{"compound": "Pb₅Co₁₁", "space_group": "Pm3̄m, #221", "method": "LDA", "orbital contribution to the magnetic moment of the most magnetic element [μB]": 0.107}
{"compound": "ZnAl₃Mn₄", "space_group": "Im3̄m, #229", "method": "PBEsol", "orbital contribution to the magnetic moment of the most magnetic element [μB]": 0.035}